Simulation summary

We ran r²SCAN+D3(BJ) on GaS (space group R3m) (-1.5% biaxial strain in the (0001) plane) and found that its strain energy per atom is 5.060 meV/atom and its average in-plane stress (tensile positive) is -2.448 GPa. We ran rigid-ion Morse (force field) on cassiterite (O2Sn) (uniaxial [110] strain of +0.8%) and found that its strain energy per atom is 0.921 meV/atom and its σ (uniaxial, tension positive) is 3.038 GPa. We ran optPBE-vdW on tetragonal AgIn2PSe2 (space group I-4m2) (biaxial ε_∥ = -1%, (001) plane) and found that its strain energy per atom is 0.944 meV/atom and its average in-plane stress (tensile positive) is -0.527 GPa. We ran WC on orthorhombic Cd3MgTe4 (space group Pmm2) ([001]–[010] shear strain: +2.4%) and found that its strain energy per atom is 1.084 meV/atom and its σ_shear is 0.422 GPa.